Cu on Pd(100) (strain −2%, substrate temperature 520 K, deposition rate 100 ML/s) was studied in VASP (PBE), where its descent barrier equals 0.490 eV, its log10 of the islands per cm² equals 12.78, its seed left bare at 1 ML equals 1.64 % and its atoms swapped into the seed equals 0.1 %.
Within VASP (PBE), the +2%-strained Ag(100) surface at 250 K under an incident Ag flux of 0.1 ML/s is found to have a descent barrier of 0.600 eV, a log10 of the islands per cm² of 12.78, a seed left bare at 1 ML of 30.4 % and an atoms swapped into the seed of 0.0 %.